Calculated properties

amorphous phase of In-Ga-Zn-O with 2:3:1 cation stoichiometry, O atom (bonded to 1 In and 2 Ga at 1.82 to 2.22 Å), defect-free, melt-quenched sample 8 | LAK on r2SCAN geometries (remark: such values missed their lab check; a learned potential made the glass) | quadrupole coupling C_Q of ¹⁷O: 5.67 MHz